First-principles data

formula, system, method, remark, "DFT reaction energy of passivation against Cl2 molecules, EF at mid-gap in amorphous Al2O3 (negative values exothermic) [eV]", "reaction energy for passivating the defect with HCl and liberating 1/2 H2, Fermi level at the middle of the amorphous Al2O3 band gap (exothermic negative) [eV]"
oxygen-vacancy–chlorine complex near the interface of an amorphous Al2O3 film on amorphous SiO2, 1.2 Å into the amorphous Al2O3 from interface 1, DFT-r2SCAN, one site in one model; a nearby site is lower; a lower state of another sort isn't counted; includes a wider rearrangement of the stack; a lower structure may be missing; not checked against measurements, -2.12, -1.15